- Ga4SbP3As2 (#8): PBEsol density 4.706 g/cm³, mean distance to the nearest neighbour 2.410 Å, lattice constant a 12.75 Å, lattice constant b 3.944 Å, lattice constant c 10.34 Å, β of the conventional cell 119.1 °
- W3MoC4 (Amm2), +1.5% uniaxial strain along [100]: PW91 density of states within about 0.2 eV of the Fermi level 0.173 states/eV per atom